First-principles data

| crystal | space group | method | remark | alloy formation enthalpy from the I-4 parent compounds BeInAlSe<sub>4</sub> and BeInAlTe<sub>4</sub> [meV per atom] |
|---|---|---|---|---|
| BeInAlTeSe<sub>3</sub> | P1 | HSE06 | doubtful: it includes the strain energy of another functional's geometry | 11.44 |